Crystal  System  Method  Remark  Result
indium gallium oxide (amorphous, 2 In per 1 Ga)  In atom (bonded to 6 O at 2.13 to 2.48 Å), melt-quench model no. 6, without defects  DFT (r2SCAN)  such values missed their lab check, which had only other elements; a learned potential made the glass  ¹¹⁵In nuclear quadrupole coupling constant (C_Q) 244 MHz; quadrupolar asymmetry parameter η_Q 0.19
amorphous In-Ga-Zn-O (In:Ga:Zn = 10:1:1)  In atom (bonded to 6 O; to 5 O without the defect; 3.12 Å from the defect) at interstitial H (charge +1; as a hydroxyl; nearest metals In at 2.8 Å, In at 2.9 Å, In at 2.9 Å, In at 3.0 Å and In at 3.0 Å)  HSE06 on r²SCAN geometries  such values missed their lab check, which had only other elements; a learned potential made the glass; includes a lasting rearrangement of the glass  ¹¹⁵In nuclear quadrupole coupling constant (C_Q) -230 MHz
amorphous In-Zn oxide (In:Zn = 2:1)  In atom (bonded to 5 O; 3.77 Å from the defect) at an O vacancy holding two H (charge 0; as two H on metals; the missing O was bonded to 2 In and 2 Zn; nearest metals Zn at 2.1 Å, In at 2.3 Å, In at 2.5 Å, In at 3.0 Å and Zn at 3.3 Å)  LAK on r²SCAN geometries  such values missed their lab check, which had only other elements; a learned potential made the glass; includes a lasting rearrangement of the glass  ¹¹⁵In nuclear quadrupole coupling constant (C_Q) -289 MHz
amorphous In-Ga-Zn-O (In:Ga:Zn = 4:1:1)  In atom (bonded to 6 O; 2.76 Å from the defect) at an O vacancy holding two H (charge +2; as one H on metal and a hydroxyl; the missing O was bonded to 3 In; nearest metals In at 2.1 Å, In at 2.1 Å, In at 2.2 Å, In at 3.0 Å and In at 3.5 Å)  LAK on r²SCAN geometries  such values missed their lab check, which had only other elements; a learned potential made the glass; the structure isn't a minimum in HSE06  ¹¹⁵In nuclear quadrupole coupling constant (C_Q) -193 MHz